Hf3Te4 [C2/m, #12]
functional: r²SCAN
calculated energy gap: 0.0 eV

CuGeAsS [Pmn2_1, #31]
functional: r²SCAN
cell volume per atom: 20 Å3/atom

Ir3Lu2Si5 [Ibam, #72]
functional: r²SCAN
bulk modulus K: 181 GPa

GdScO3 [Pnma]
functional: r²SCAN
theoretical density: 6.65 g/cc
E_hull (compound itself excluded from the hull): -6 meV per atom
cohesive energy E_c: 7.10 eV/atom
measured: density 6.638 g/cm³ (perovskite, from unit-cell volume)